DFT results

Ba₂LuNbO₆ (Fm3̄m) was studied in DFT (r2SCAN), where its E_form equals -3.41 eV per atom.